[DFT-PBE] TaMoS4, free-standing 2D crystal: electronic density of states near the Fermi level (within about 0.2 eV) = 0.440 states/eV per atom
[DFT-PBE] orthorhombic ordered Sn0.5Ge0.25Si0.25 (Pmm2), under biaxial strain of +1% in the (001) plane (remark: doubtful): electronic density of states near the Fermi level (within about 0.2 eV) = 0.056 states/eV per atom
[DFT-r2SCAN] WVN2 (P3m1): electronic density of states near the Fermi level (within about 0.2 eV) = 0.624 states/eV per atom
[DFT-PBE] cubic InAgLi2 (F-43m): electronic density of states near the Fermi level (within about 0.2 eV) = 0.330 states/eV per atom, Fermi-surface average of vF = 10.17 10⁵ m/s
[DFT-PBEsol] Hf4ZrN5 (I4/m), -0.8% biaxial strain in the (001) plane: electronic density of states near the Fermi level (within about 0.2 eV) = 0.296 states/eV per atom, E(ε) − E(0) = 3.395 meV atom⁻¹, average of the two in-plane principal stresses (tension taken as positive) = -5.985 GPa
[rev-vdW-DF2] tetragonal NiCoBi2O6 (P4mm), -1% [001] uniaxial strain: electronic density of states near the Fermi level (within about 0.2 eV) = 0.467 states/eV per atom, degree of spin polarisation around EF = -39.80 %, max. atomic spin moment ms = 0.757 μ_B, E(ε) − E(0) = 0.363 meV atom⁻¹, uniaxial stress σ (positive in tension) = -0.852 GPa
[DFT-PBE] FePtPd2 (F-43m), on the lattice of FePtNi2: electronic density of states near the Fermi level (within about 0.2 eV) = 0.836 states/eV per atom, Fermi-surface average of vF = 3.456 10⁵ m/s, degree of spin polarisation around EF = -10.70 %, max. atomic spin moment ms = 2.810 μ_B
[DFT-PBEsol] triclinic SnAgF6 (P-1), under biaxial strain of -3% in the (001) plane: electronic density of states near the Fermi level (within about 0.2 eV) = 0.701 states/eV per atom, E(ε) − E(0) = 3.539 meV atom⁻¹, average of the two in-plane principal stresses (tension taken as positive) = -1.494 GPa